formula & case & functional & remark & isotropic hyperfine coupling constant of ¹⁷⁷Hf [MHz] & axial part (A∥ − A$_{iso}$)/2 of the ¹⁷⁷Hf hyperfine tensor [MHz] \\
\hline
m-hafnium(IV) oxide & oxygen vacancy, charge -2, spin 1, on the O site with 4 Hf at a mean 2.20 Å, about C1 symmetry, nucleus: Hf with 6 O at 2.05 to 2.29 Å, 3.3 Å from the atom with the most spin & PBEsol on HSE06 geometries & hardly checked against measurements for such a metal; the ground state is unsure; the orbital term is left out, and may be large; the isotropic part lacks core polarization & -1.23 & -1.50 \\